Calculated properties

La2YAu3O6 (space group C2/m)
functional: SevenNet-l3i5 (machine-learned potential)
enthalpy of formation: -2.21 eV/atom